Calculated properties

Q: What does DFT (PBEsol) give for H1 Li1 Nb1 O10 P3 (space group C2) (remark: doubtful)?
A: The electronic DOS in a window of about ±0.4 eV centered on the Fermi energy is 0.443 states/eV per atom.